The initial uptake of Si3H8 with no inhibitor on (2×1)-reconstructed Si(100) with each dimer atom capped by a single Cl compared with amorphous SiO2 bearing 4.1 OH/nm² (precursor partial pressure 10 Pa) was studied in transition-state theory on rev-vdW-DF2//r2SCAN+rVV10 (no better than guessing on published processes) (remark: this method missed its lab check on sticking probabilities; first steps on ideal surfaces, not a film's selectivity; one patch of a glass that a learned potential made; the limits are for a further step that takes 1 s or no time; the slab has a lower form; this approach missed its lab check on selectivity; uptake on Cl-terminated Si is rough), where its lower limit of the log10 uptake rate ratio (Cl-terminated Si/SiO2) at 400 °C equals -4.0, its lower limit of the log10 uptake rate ratio (Cl-terminated Si/SiO2) at 500 °C equals -3.5, its lower limit of the log10 uptake rate ratio (Cl-terminated Si/SiO2) at 600 °C equals -3.1, its log₁₀ of the Cl-terminated Si to SiO2 uptake-rate ratio at 400 °C (upper limit) equals -2.5, its log₁₀ of the Cl-terminated Si to SiO2 uptake-rate ratio at 500 °C (upper limit) equals -2.1 and its log₁₀ of the Cl-terminated Si to SiO2 uptake-rate ratio at 600 °C (upper limit) equals -1.8.